Computed values

We ran PET-OMat-S (machine-learned potential) on Pb4MgTe2SSe2 (I4mm) and found that its mixing energy relative to Pb4MgS3Se2 and Pb4MgTe3Se2 in the I4mm structure is 26.20 meV/atom. We ran HSE06 on Pb8Mg2Te5SSe4 (Amm2) (remark: doubtful: the cell and its end members may not have kept one structure) and found that its mixing energy relative to Pb4MgS3Se2 and Pb4MgTe3Se2 in the I4mm structure is 19.03 meV/atom.